{"compound": "rhombohedral FeCoSi4", "space_group": "R-3m", "method": "DFT-PBE", "cell volume per atom [A^3/atom]": 12.9}
{"compound": "ZrTiTe2P", "system": "sheet", "method": "DFT (LDA)", "electron work function [eV]": 5.23}
{"compound": "monoclinic ZrTiN2", "space_group": "C2/m", "method": "PET-MAD-S 1.6 (machine-learned potential)", "formation energy [eV atom⁻¹]": -1.93}
{"compound": "monoclinic Bi2SbAsSeTe5", "space_group": "Pm", "system": "free-standing 2D crystal, 1 monolayer", "method": "PBE+D3(BJ)", "average nearest-neighbour interatomic distance [Å]": 2.944, "vertical height h between the lowest and highest atoms [Å]": 7.447, "unit-cell edge length a [Å]": 4.194, "lattice constant b [Å]": 7.314}
{"compound": "hexagonal Ge3Si", "space_group": "P63mc", "method": "HSE06@PBE", "theoretical E_g [eV]": 0.90}
{"compound": "NbS2", "space_group": "P63mc", "system": "sheet, 4 layers", "method": "PBE+D3(BJ)", "electron work function [eV]": 5.37}
{"compound": "tetragonal AlGa2BP4", "space_group": "P-42m", "method": "DFT-PBEsol", "cell volume per atom [A^3/atom]": 17.8}
{"compound": "Hf5Al2C3", "space_group": "R-3m", "system": "neutral C vacancy (site 2 of 2), 30-atom cell", "method": "DFT-PBE", "DOS within ~0.4 eV of E_F [states/eV per atom]": 0.360}
{"compound": "orthorhombic GaAl5As6", "space_group": "Pmm2", "method": "DFT-PBE", "theoretical E_g [eV]": 1.42}
{"compound": "trigonal Pt2Si3C3Sn2", "space_group": "P3m1", "system": "N_C center (next to 1 Si), site fraction 1/12", "method": "DFT-PBEsol", "DOS within ~0.4 eV of E_F [states/eV per atom]": 0.229}
{"compound": "Cu3Au-type Ni3Pt", "lab value": "saturation moment per atom = 0.38 μB (Cu3Au type (L1_2), ordered, annealed, ordered; extrapolated to 0 K)", "method": "DFT-PBE", "net spin moment [μ_B/atom]": 0.63}
{"compound": "trigonal Al6GaBAs8", "space_group": "P3m1", "method": "DFT-HSE06", "remark": "doubtful: it includes the strain energy of another functional's geometry", "ΔE_mix vs. P3m1 Al3GaAs4 and P3m1 Al3BAs4 [meV atom⁻¹]": 9.899}
{"compound": "MgCdSe2", "space_group": "P3m1", "system": "(11-20) surface, 4.3 Å film", "method": "HSE06@PBE", "theoretical minimum vertical band gap [eV]": 3.414}
{"compound": "orthorhombic tungsten(VI) oxide (WO3)", "space_group": "Cmcm", "system": "Mo_W center, site fraction 1/8", "method": "DFT-PBE", "remark": "doubtful: the cells may differ in a second way, such as a distortion that only some of them made, so their differences needn't come from the stated change", "substitution energy E_sub [eV]": 0.90}
{"compound": "alpha-stannous oxide", "space_group": "P4/nmm", "system": "neutral V_Sn center, 32-site supercell", "method": "r²SCAN+rVV10", "DOS within ~0.4 eV of E_F [states/eV per atom]": 0.104}
{"compound": "monoclinic Ti4Mo4C5", "space_group": "Cm", "system": "neutral V_C center (site 1 of 4), 26-site supercell", "method": "DFT-r2SCAN", "DOS within ~0.4 eV of E_F [states/eV per atom]": 0.588}